Calculated properties

Within PBE+D3(BJ), a sheet of 4H-SnS2 in P63mc (2 layers) is found to have a CBM depth below vacuum of 5.28 eV. When SnS2 (P-3m1) is measured, the electron affinity is 4.16 eV (single crystal, 300 K, slight surface contamination, possible band bending, XPS and IPES). The (110) surface of zinc-blende GaP in F-43m (5.8 Å film) was studied in RPBE, where its CBM depth below vacuum equals 4.72 eV. Experimentally, the (110) surface of GaP (F-43m) has an electron affinity of 3.45 eV (single crystal, (110) face, cleaved surface, approximate preliminary value, photoemission).